First-principles data

| crystal | symmetry | functional | formation energy [eV per atom] |
|---|---|---|---|
| CaNb$_2$S$_6$ | C2/m | MACE-MPA-0 (machine-learned potential) | -1.01 |